Calculated properties

Within r2SCAN meta-GGA, elemental ruthenium (space group Fm-3m) (equitriaxial tensile stress state) (remark: run without spin, though a magnetic state lies lower at the highest stress; past the first instability in r2SCAN) is found to have an interatomic distance of the Ru-Ru neighbours stretched most by the load at an average linear strain of 4% of 2.783 Å, an interatomic distance of the Ru-Ru neighbours stretched most by the load at an average linear strain of 6% of 2.837 Å, an interatomic distance of the Ru-Ru neighbours stretched most by the load at an average linear strain of 8% of 2.890 Å, an interatomic distance of the Ru-Ru neighbours stretched most by the load at an average linear strain of 10% of 2.944 Å, an interatomic distance of the Ru-Ru neighbours stretched most by the load at an average linear strain of 12% of 2.997 Å and an interatomic distance of the Ru-Ru neighbours stretched most by the load at an average linear strain of 14% of 3.051 Å.